First-principles data

crystal; method; remark; result
dissociation of adsorbed HCHO into adsorbed HCO and H on Mo(321); RPBE//rev-vdW-DF2; -; "barrier height from the adsorbed reactant to the transition state 0.51 eV; transition-state energy referenced to the vapour-phase reactant -1.25 eV"
reaction Ta(CH3O)* → Ta* + CH3O* on N-terminated ε-TaN(10-11); rev-vdW-DF2; this method missed its lab check; barrier height from the adsorbed reactant to the transition state 1.24 eV
surface reaction CCHC_ads → CHC_ads + C_ads over Rh(111); RPBE//rev-vdW-DF2; -; barrier height from the adsorbed reactant to the transition state 1.18 eV
CH₃OH(ads) → CH₃(ads) + OH(ads) on Co(0001); RPBE//rev-vdW-DF2; "the path may rise further; a lower path, on which other bonds change too, may exist; only an estimate, as no saddle converged"; "barrier height from the adsorbed reactant to the transition state 1.22 eV; transition-state energy referenced to the vapour-phase reactant 1.22 eV"